With r2SCAN+rVV10, we obtain for monoclinic Ag2PbO2 (space group C2/c) (-1.2% biaxial strain in the (010) plane) an energy difference ΔE with respect to the unstrained lattice of 1.465 meV atom⁻¹ and an average in-plane normal stress (+ tensile, − compressive) of -1.155 GPa. With DFT-PBEsol, we obtain for antifluorite Li2O (+2.4% uniaxial strain along [110], other dimensions held) an energy difference ΔE with respect to the unstrained lattice of 2.264 meV atom⁻¹ and an axial stress under uniaxial loading (tensile positive) of 3.877 GPa. With optPBE-vdW, we obtain for tetragonal HfZr2TiO8 (space group P-42m) (+0.5% biaxial strain in the (100) plane) an energy difference ΔE with respect to the unstrained lattice of 0.597 meV atom⁻¹ and an average in-plane normal stress (+ tensile, − compressive) of 2.002 GPa. Calculations on Ag3AuTeSe (space group R3) (+0.8% biaxial strain in the (0001) plane) with PET-MAD-S 1.6 (machine-learned potential) yield an energy difference ΔE with respect to the unstrained lattice of 0.638 meV atom⁻¹ and an average in-plane normal stress (+ tensile, − compressive) of 0.535 GPa. With EAM (force field), we obtain for rhombohedral Mg3Zr2 (space group R-3m) (+2% biaxial strain in the (0001) plane) an energy difference ΔE with respect to the unstrained lattice of 7.203 meV atom⁻¹ and an average in-plane normal stress (+ tensile, − compressive) of 2.376 GPa. With EAM (force field), we obtain for MoSi2-type Au2Al (-0.5% biaxial strain in the (001) plane) an energy difference ΔE with respect to the unstrained lattice of 0.159 meV atom⁻¹ and an average in-plane normal stress (+ tensile, − compressive) of -0.279 GPa. Calculations on SiO2 (space group Ibam) (-1.2% biaxial strain in the (010) plane) with non-SCC DFTB (tight binding) yield an energy difference ΔE with respect to the unstrained lattice of 0.947 meV atom⁻¹ and an average in-plane normal stress (+ tensile, − compressive) of -0.972 GPa. Calculations on tetragonal NaCuHgSnSe4 (space group I-4) (+2.4% biaxial strain in the (110) plane) with vdW-DF-C09 yield an energy difference ΔE with respect to the unstrained lattice of 7.168 meV atom⁻¹ and an average in-plane normal stress (+ tensile, − compressive) of 1.630 GPa. With DFT-HSE06, we obtain for beta-MnB (-1% biaxial strain in the (100) plane) (remark: doubtful) an energy difference ΔE with respect to the unstrained lattice of 2.369 meV atom⁻¹ and an average in-plane normal stress (+ tensile, − compressive) of -3.867 GPa. With EAM (force field), we obtain for tetragonal Pt2AgAu5 (space group I4/mmm) (-3% uniaxial strain along [110]) an energy difference ΔE with respect to the unstrained lattice of 2.647 meV atom⁻¹ and an axial stress under uniaxial loading (tensile positive) of -1.695 GPa. Calculations on tetragonal CsNaPdH2 (space group I4mm) (+1.5% biaxial strain in the (001) plane) with r2SCAN+D3(BJ)-ATM yield an energy difference ΔE with respect to the unstrained lattice of 1.193 meV atom⁻¹ and an average in-plane normal stress (+ tensile, − compressive) of 0.569 GPa. Calculations on tetradymite (Bi2Te2S) (space group R-3m) (+2.25% shear strain between [1-100] and [0001]) with rVV10 yield an energy difference ΔE with respect to the unstrained lattice of 0.962 meV atom⁻¹ and a shear stress of 0.397 GPa.